Q: What does rev-vdW-DF2 give for a nanosheet of Sb₂Se₂Te (R3m) (2-layer slab) (remark: doubtful)?
A: The electron affinity (EA) is 5.35 eV.

In the lab, GaAs (F-43m) shows an electron affinity of 4.07 eV (300 K).
Task: estimate the GGA-PBE result for a (101̄0) slab of WZ GaAs (6.9 Å thin film).
Answer: electron affinity (EA) 3.85 eV

Task: estimate the r²SCAN result for a (112̄0) slab of ordered PbS₀.₂Se₀.₄Te₀.₄ (R3m) (6.6 Å thin film).
Answer: electron affinity (EA) 3.90 eV

Task: estimate the HSE06@PBE result for a (010) slab of Be₃Zn₃S₄Se₂ (Cm) (11.2 Å thin film).
Answer: electron affinity (EA) 2.96 eV

Q: What does GGA-PBE give for a (112̄0) slab of InGaNAs (P3m1) (3.7 Å thin film)?
A: The electron affinity (EA) is 3.82 eV.

Task: estimate the PBE0@PBE result for a nanosheet of Na₂ReI₆ (R3̄) (1-layer slab).
Answer: electron affinity (EA) 4.11 eV

Q: What does HSE06 give for a (112̄0) slab of RbSrCO₃F (P6̄m2) (5.3 Å thin film)?
A: The electron affinity (EA) is 1.42 eV.

Q: What does LDA give for a nanosheet of ordered WSe₀.₂₅S₁.₇₅ (remark: doubtful)?
A: The electron affinity (EA) is 4.07 eV.